{"compound": "trigonal EuMg2Bi2", "space_group": "P-3m1", "system": "T = 300 K", "method": "r2SCAN+rVV10", "phonon frequency below which 50% of the heat is carried [cm^-1]": 50, "phonon frequency below which 90% of the heat is carried [cm^-1]": 75}
{"compound": "Ba2MgZrSe5", "space_group": "Cmc21", "system": "at 300 K", "method": "r2SCAN+rVV10", "phonon frequency below which 50% of the heat is carried [cm^-1]": 31, "phonon frequency below which 90% of the heat is carried [cm^-1]": 87}
{"compound": "orthorhombic ordered Ga0.5Al0.5N", "space_group": "Pmc21", "system": "T = 600 K", "method": "r2SCAN", "phonon frequency below which 50% of the heat is carried [cm^-1]": 101, "phonon frequency below which 90% of the heat is carried [cm^-1]": 271}
{"compound": "monoclinic Al4SnS7", "space_group": "Pc", "system": "T = 600 K", "method": "r2SCAN", "phonon frequency below which 50% of the heat is carried [cm^-1]": 34, "phonon frequency below which 90% of the heat is carried [cm^-1]": 240}
{"compound": "tetragonal Ba2CuWO6", "space_group": "I4/mmm", "system": "T = 300 K", "method": "r2SCAN", "phonon frequency below which 50% of the heat is carried [cm^-1]": 71, "phonon frequency below which 90% of the heat is carried [cm^-1]": 315}
{"compound": "BaCa2Te3", "space_group": "P-3m1", "system": "at 300 K", "method": "r2SCAN+rVV10", "phonon frequency below which 50% of the heat is carried [cm^-1]": 49, "phonon frequency below which 90% of the heat is carried [cm^-1]": 90}
{"compound": "orthorhombic Hf3O3N2", "space_group": "Cmcm", "system": "T = 600 K", "method": "r2SCAN", "phonon frequency below which 50% of the heat is carried [cm^-1]": 59, "phonon frequency below which 90% of the heat is carried [cm^-1]": 185}
{"compound": "W3MoSe2S6", "space_group": "P3m1", "system": "at 600 K", "method": "r2SCAN+rVV10", "phonon frequency below which 50% of the heat is carried [cm^-1]": 102, "phonon frequency below which 90% of the heat is carried [cm^-1]": 147}
{"compound": "melilite-type Ba2ZnGe2OS6", "system": "T = 600 K", "method": "r2SCAN", "phonon frequency below which 50% of the heat is carried [cm^-1]": 31, "phonon frequency below which 90% of the heat is carried [cm^-1]": 81}
{"compound": "rhombohedral CaTi(BO3)2", "space_group": "R-3", "system": "T = 600 K", "method": "r2SCAN", "phonon frequency below which 50% of the heat is carried [cm^-1]": 104, "phonon frequency below which 90% of the heat is carried [cm^-1]": 280}
{"compound": "defect chalcopyrite zinc gallium telluride", "space_group": "I-4", "system": "T = 600 K", "method": "r2SCAN+rVV10", "phonon frequency below which 50% of the heat is carried [cm^-1]": 33, "phonon frequency below which 90% of the heat is carried [cm^-1]": 67}
{"compound": "Ba6Te5Se", "space_group": "C2/m", "system": "at 300 K", "method": "r2SCAN+rVV10", "phonon frequency below which 50% of the heat is carried [cm^-1]": 43, "phonon frequency below which 90% of the heat is carried [cm^-1]": 79}